Calculated properties

HSE06 hybrid DFT run on Mg3In2Ge3N8 [No. 81], Sb at the Ge position (site 2 of 2), 1 of 6 replaced finished: calculated maximum gap around the Fermi energy = 1.879 eV, calculated HOMO-LUMO gap = 0.000 eV
HSE06 hybrid DFT run on La3ScZn4 [P4/mmm], (110) surface, 12.3 Å film finished: E_vac − E_F = 3.2 eV
HISS run on RhCo2Pt, thin film exposing the (100) face, slab thickness of about 7 Å finished: net magnetization = 1.5 μB/atom
GGA-PBEsol run on Y2GaSi2 [No. 127] finished: D(E) averaged from about 0.4 eV below to about 0.4 eV above E_F = 0.360 states/eV per atom
r2SCAN meta-GGA run on ScPtGe [No. 62], neutral interstitial Pt, 24 atoms per supercell finished: D(E) averaged from about 0.4 eV below to about 0.4 eV above E_F = 0.326 states/eV per atom
GGA-PBEsol run on Ca2CrNbO6 [No. 14] (remark: not the ground state; without LO-TO splitting) finished: highest-frequency Γ mode without LO–TO splitting = 777 1/cm
rVV10 run on PH4Br [P4/nmm], sheet, 3 layers (remark: doubtful) finished: m_e* = 0.72 m₀
r2SCAN meta-GGA run on Au2AgInSb [No. 156], (11-20) surface plane, 6.4 Å thick finished: E_vac − E_F = 4.6 eV
HSE06 hybrid DFT run on MgZr2N3 [No. 62], (0 0 1) surface plane, 14.3 Å thick (remark: doubtful: it includes the strain energy of another functional's geometry) finished: specific surface energy = 2.5 J m-2
r2SCAN meta-GGA run on K2PuCl6 [No. 12], (0 0 1) surface plane, 12.0 Å thick (remark: doubtful: the cells may be in different spin or electronic states, so their differences needn't come from the stated change) finished: calculated VBM–CBM gap = 1.2 eV
HSE06 hybrid DFT run on YPd2ZnGa2 [No. 164], (11-20) surface plane, 4.3 Å thick finished: E_vac − E_F = 4.4 eV
PET-OMat-S (machine-learned potential) run on Ni8Cu2Au [No. 12] finished: atomic volume = 12 Å³/atom
GAM run on Y3Ag2Al7 [No. 12], Pb at the Al position (6-fold site), 1 of 21 replaced (remark: doubtful: it includes the strain energy of another functional's geometry) finished: energy of substitution = 1.9 eV
GGA-PBEsol run on Ge6Si5C [Pm], P substituting for Ge (site 2 of 6), 1 in 12 finished: D(E) averaged from about 0.4 eV below to about 0.4 eV above E_F = 0.138 states/eV per atom
r2SCAN+SOC run on BaIr8P4 [No. 87], (1 1 0) surface plane, 7.3 Å thick finished: E_vac − E_F = 5.2 eV
HISS run on gamma′-Pt3Al, (3 1 1) surface plane, 4.7 Å thick finished: calculated VBM–CBM gap = 0.0 eV
HSE06 hybrid DFT run on HMnNiO3 [No. 36], neutral Li in an interstitial position, 24 atoms per supercell finished: calculated maximum gap around the Fermi energy = 1.392 eV, calculated HOMO-LUMO gap = 0.299 eV, net μ_spin per cell = 1 μB, maximum site-projected spin moment = 4.437 μB
r2SCAN meta-GGA run on Pd2AuSn4 [No. 166], neutral Sn on the Au site, 28 atoms per supercell finished: D(E) averaged from about 0.4 eV below to about 0.4 eV above E_F = 0.334 states/eV per atom
WC run on MoRu2, (0001) film, about 13 Å thick, with Ni for the outermost Ru finished: E_vac − E_F = 4.0 eV
r2SCAN+SOC run on Sc10Sn3Sb3 [No. 189], neutral Sc on the Sn site, 32 atoms per supercell, pure elements as reference (remark: doubtful: it includes the strain energy of another functional's geometry) finished: defect formation enthalpy ΔH_f = 3.2 eV
HSE06 hybrid DFT run on Ba3CaMg2 [P4/mmm] finished: calculated VBM–CBM gap = 0.0 eV
r2SCAN meta-GGA run on BaPtTeO6 [No. 149] (remark: doubtful) finished: m_h* (harmonic average over directions) = 3.966 m₀
GGA-PBEsol run on FeCoPt [No. 44], (1 0 0) surface plane, 5.3 Å thick finished: mean nearest-neighbour (NN) spacing = 2.440 Å, slab thickness between the outermost nuclei = 3.813 Å, separation of the closest pair of atoms = 2.398 Å
HSE06 hybrid DFT run on IrNi3Ge2 [No. 26], Si at the Ge position (next to 4 Ir and 5 Ni), 1 of 8 replaced finished: energy of substitution = -1.0 eV